PBE run on CoNi3V [Cm, #8] finished: magnetic moment = 0.40 μB per atom